{"formula": "MnVF4", "sg": "#14", "xc": "r²SCAN+U", "ΔEf [eV per atom]": -3.0}